Calculated properties

We ran DD-r2SCAN on Ge_Al–C_Al in α-Al2O3 (lowest-energy configuration for each charge state) (remark: not checked against measurements) and found that its charge-state +1 relaxation volume, Fermi level pinned to the valence band edge is -0.1 Å^3 and its relaxation volume for q = +1, EF at the CBM is 8.0 Å^3.

We ran DFT (r2SCAN) on Ba on Hf's site next to N on O's site in monoclinic HfO2 [P21/c] (in its lowest form at each charge) (remark: not checked against measurements) and found that its charge-state +2 relaxation volume, Fermi level pinned to the valence band edge is 15.2 Å^3 and its relaxation volume for q = +2, EF at the CBM is 17.0 Å^3.

We ran DFT-PBEsol on the N_i defect in zircon-type HfO4Si (at the energy minimum of the migration path) (remark: not checked against measurements) and found that its charge-state +3 relaxation volume, Fermi level pinned to the valence band edge is 8.2 Å^3 and its relaxation volume for q = +3, EF at the CBM is 19.1 Å^3.

We ran HSEsol on Mg_Ga–Mg_Ga in wurtzite GaN (lowest-energy configuration for each charge state) (remark: the pair may not be bound; not checked against measurements) and found that its charge-state -2 relaxation volume, Fermi level pinned to the valence band edge is 6.7 Å^3, its relaxation volume for q = -2, EF at the CBM is -5.1 Å^3, its strain derivative of the defect formation energy, dE_f/dε, for biaxial tension in the (001) plane, q = -2, EF at the VBM is -105 meV/%, its dE_f/dε for uniaxial stress ∥ [100] (ε > 0 in tension, q = -2, EF = E_VBM, min. over orientations) is -36 meV/% and its upper limit over orientations of the formation energy vs. tensile strain slope, uniaxial stress along [100], charge -2, Fermi energy at the valence band edge is -34 meV/%.

We ran DFT (r2SCAN) on B on Al's site next to Hf on Al's site in wurtzite AlN [P63mc] (in its lowest form at each charge) (remark: not checked against measurements) and found that its Ω_rel at q = 0 is -1.4 Å^3, its slope of the defect formation energy versus biaxial strain in the (001) plane (tensile positive) for charge state 0 is -53 meV/%, its lowest slope of formation energy vs. tensile strain among defect orientations, uniaxial stress along [100], charge 0 is -47 meV/% and its rate of change of the formation energy with uniaxial-stress tensile strain along [100], q = 0, highest value over orientations is 2 meV/%.

When V_Ga–Fe_Ga in zinc blende AsGa (at the energy minimum of the migration path) is calculated with hybrid DFT (HSE06) (remark: the same calculation in r2SCAN missed its lab check), the charge-state -3 relaxation volume, Fermi level pinned to the valence band edge is -11.7 Å^3 and the relaxation volume for q = -3, EF at the CBM is -67.9 Å^3.

We ran DFT (r2SCAN) on Nb_Zr–N_O in monoclinic O2Zr [P21/c] (lowest-energy configuration for each charge state) (remark: the pair may not be bound; not checked against measurements) and found that its charge-state -2 relaxation volume, Fermi level pinned to the valence band edge is 5.9 Å^3 and its relaxation volume for q = -2, EF at the CBM is 5.7 Å^3.

When H_i–Hf_Si in α-quartz O2Si (lowest-energy configuration for each charge state) is calculated with DD-r2SCAN (remark: not checked against measurements), the charge-state -1 relaxation volume, Fermi level pinned to the valence band edge is 31.1 Å^3, the relaxation volume for q = -1, EF at the CBM is 10.4 Å^3, the strain derivative of the defect formation energy, dE_f/dε, for biaxial tension in the (001) plane, q = -1, EF at the VBM is -110 meV/%, the dE_f/dε for uniaxial stress ∥ [100] (ε > 0 in tension, q = -1, EF = E_VBM, min. over orientations) is -86 meV/% and the upper limit over orientations of the formation energy vs. tensile strain slope, uniaxial stress along [100], charge -1, Fermi energy at the valence band edge is -13 meV/%.

When Ti_Mg–B_Mg in periclase (MgO) (lowest-energy configuration for each charge state) is calculated with DD-r2SCAN (remark: not checked against measurements), the charge-state +3 relaxation volume, Fermi level pinned to the valence band edge is 6.1 Å^3, the relaxation volume for q = +3, EF at the CBM is 37.2 Å^3, the minimum dE_f/dε over defect orientations for biaxial tensile strain in the (001) plane, q = +3, EF at the VBM is -108 meV/%, the largest (most positive) strain derivative of the formation energy among defect orientations, (001) biaxial tension, charge state +3, Fermi level at the valence band maximum is -74 meV/%, the dE_f/dε for uniaxial stress ∥ [110] (ε > 0 in tension, q = +3, EF = E_VBM, min. over orientations) is -73 meV/% and the upper limit over orientations of the formation energy vs. tensile strain slope, uniaxial stress along [110], charge +3, Fermi energy at the valence band edge is -3 meV/%.

We ran DFT-PBEsol on interstitial S in CaF2 [Fm-3m] (in the lowest form on its migration path) (remark: a rival form or path lies close; not checked against measurements) and found that its charge-state +2 relaxation volume, Fermi level pinned to the valence band edge is 29.4 Å^3 and its relaxation volume for q = +2, EF at the CBM is 51.0 Å^3.

When F_i–Ti_Si in 4H-CSi (lowest-energy configuration for each charge state) is calculated with DD-r2SCAN (remark: not checked against measurements), the charge-state -1 relaxation volume, Fermi level pinned to the valence band edge is 14.0 Å^3, the relaxation volume for q = -1, EF at the CBM is 13.6 Å^3, the strain derivative of the defect formation energy, dE_f/dε, for biaxial tension in the (001) plane, q = -1, EF at the VBM is -345 meV/%, the dE_f/dε for uniaxial stress ∥ [100] (ε > 0 in tension, q = -1, EF = E_VBM, min. over orientations) is -142 meV/% and the upper limit over orientations of the formation energy vs. tensile strain slope, uniaxial stress along [100], charge -1, Fermi energy at the valence band edge is -130 meV/%.

We ran DFT (r2SCAN) on interstitial Al in Si2N2O [Cmc21] (in the lowest form on its migration path) (remark: not checked against measurements) and found that its charge-state +3 relaxation volume, Fermi level pinned to the valence band edge is -26.6 Å^3 and its relaxation volume for q = +3, EF at the CBM is 5.4 Å^3.

When Sn_Ge–S_Ge in diamond-cubic Ge (lowest-energy configuration for each charge state) is calculated with DD-r2SCAN, the Ω_rel at q = 0 is 13.0 Å^3, the lower bound over defect orientations of the formation energy change per unit tensile biaxial strain in the (001) plane, defect charge 0 is -92 meV/%, the max. slope of formation energy vs. (001) biaxial tensile strain across orientational variants of the defect, charge 0 is -50 meV/%, the lowest slope of formation energy vs. tensile strain among defect orientations, uniaxial stress along [110], charge 0 is -94 meV/% and the rate of change of the formation energy with uniaxial-stress tensile strain along [110], q = 0, highest value over orientations is 4 meV/%.

When Si_Hf–La_Zr in ordered Hf0.5Zr0.5O2 [Pc] (ordered alloy, lowest-energy configuration for each charge state) is calculated with DD-r2SCAN (remark: not checked against measurements), the charge-state -1 relaxation volume, Fermi level pinned to the valence band edge is 15.3 Å^3, the relaxation volume for q = -1, EF at the CBM is 13.2 Å^3, the strain derivative of the defect formation energy, dE_f/dε, for biaxial tension in the (001) plane, q = -1, EF at the VBM is -326 meV/% and the dE_f/dε (uniaxial stress ∥ [100], tensile ε > 0, q = -1, EF = E_VBM) is -101 meV/%.

When V_Al–C_i in tetragonal Al3Zr [I4/mmm] (vacancy on the 4d Al site, in a hole beside the vacant site, D023 structure) is calculated with DFT (r2SCAN), the relaxation volume in a 200-site supercell is 8.3 Å^3, the nearest defect atom–Al distance is 1.98 Å, the C–vacancy-centre distance is 2.23 Å and the QTAIM charge of the C defect atom is -2.78 e.

When the Nb_In defect in ZB InP (lowest-energy configuration for each charge state) is calculated with DFT (r2SCAN), the Ω_rel at q = 0 is -3.7 Å^3, the slope of the defect formation energy versus biaxial strain in the (001) plane (tensile positive) for charge state 0 is 14 meV/% and the dE_f/dε (uniaxial stress ∥ [110], tensile ε > 0, q = 0) is 7 meV/%.

We ran DD-r2SCAN on the Cr_Sn defect in rutile O2Sn (lowest-energy configuration for each charge state) (remark: not checked against measurements) and found that its Ω_rel at q = 0 is -8.0 Å^3.

We ran hybrid DFT (HSE06) on Al on Ge's site next to a vacancy of O in α-quartz GeO2 [P3121] (in its lowest form at each charge) (remark: the pair may not be bound; not checked against measurements) and found that its charge-state -1 relaxation volume, Fermi level pinned to the valence band edge is -1.7 Å^3, its relaxation volume for q = -1, EF at the CBM is -10.6 Å^3, its strain derivative of the defect formation energy, dE_f/dε, for biaxial tension in the (001) plane, q = -1, EF at the VBM is -15 meV/%, its dE_f/dε for uniaxial stress ∥ [100] (ε > 0 in tension, q = -1, EF = E_VBM, min. over orientations) is -18 meV/% and its upper limit over orientations of the formation energy vs. tensile strain slope, uniaxial stress along [100], charge -1, Fermi energy at the valence band edge is 4 meV/%.

When sulfur diffusing interstitially in trigonal Al3Ni2 [P-3m1] (kick-out geometry at rest (S replaces Ni, which is ejected), at the highest saddle point of 3D diffusion, 5 nearest-neighbour Al, Ni host atoms relaxed off their sites) is calculated with DFT (r2SCAN) (remark: rough, from a coarse k-mesh), the relaxation volume is 17.2 Å^3.

We ran DD-r2SCAN on Hf_Y–Ca_Y in cubic O3Y2 [Ia-3] (lowest-energy configuration for each charge state) (remark: not checked against measurements) and found that its charge-state -1 relaxation volume, Fermi level pinned to the valence band edge is -2.8 Å^3 and its relaxation volume for q = -1, EF at the CBM is -7.5 Å^3.

When the Cl_i defect in tetragonal AlN2Ti [I41/amd] (Cl replaces N and the displaced N goes off-lattice (lowest-energy site), neighbours 3 Al/3 Ti/5 N) is calculated with DFT (r2SCAN) (remark: rough, from a coarse k-mesh), the relaxation volume is 22.2 Å^3.

When V_P–Mg_Ga in zinc blende GaP [F-43m] (lowest-energy configuration for each charge state) is calculated with hybrid DFT (HSE06) (remark: not checked against measurements), the charge-state -1 relaxation volume, Fermi level pinned to the valence band edge is -12.1 Å^3, the relaxation volume for q = -1, EF at the CBM is -8.8 Å^3, the minimum dE_f/dε over defect orientations for biaxial tensile strain in the (001) plane, q = -1, EF at the VBM is 40 meV/%, the largest (most positive) strain derivative of the formation energy among defect orientations, (001) biaxial tension, charge state -1, Fermi level at the valence band maximum is 147 meV/%, the dE_f/dε for uniaxial stress ∥ [110] (ε > 0 in tension, q = -1, EF = E_VBM, min. over orientations) is -10 meV/% and the upper limit over orientations of the formation energy vs. tensile strain slope, uniaxial stress along [110], charge -1, Fermi energy at the valence band edge is 94 meV/%.

We ran hybrid DFT (HSE06) on Zn_Ga–Te_As in CuAu-type In0.5Ga0.5As (ordered alloy, lowest-energy configuration for each charge state) (remark: not checked against measurements) and found that its Ω_rel at q = 0 is 12.3 Å^3, its slope of the defect formation energy versus biaxial strain in the (001) plane (tensile positive) for charge state 0 is -59 meV/%, its min. dE_f/dε over orientations (uniaxial stress ∥ [100], tetragonal cell, tensile ε > 0, q = 0) is -35 meV/% and its formation energy change per unit tensile strain under uniaxial stress along [100] (tetragonal axes), highest value over orientations, q = 0 is -23 meV/%.

We ran DFT (r2SCAN) on Zn on Ga's site next to a vacancy of Sb in zinc-blende GaSb [F-43m] (in its lowest form at each charge) (remark: not checked against measurements) and found that its charge-state +2 relaxation volume, Fermi level pinned to the valence band edge is 26.0 Å^3, its relaxation volume for q = +2, EF at the CBM is 71.3 Å^3, its strain derivative of the defect formation energy, dE_f/dε, for biaxial tension in the (001) plane, q = +2, EF at the VBM is -100 meV/%, its dE_f/dε for uniaxial stress ∥ [110] (ε > 0 in tension, q = +2, EF = E_VBM, min. over orientations) is -56 meV/% and its upper limit over orientations of the formation energy vs. tensile strain slope, uniaxial stress along [110], charge +2, Fermi energy at the valence band edge is -41 meV/%.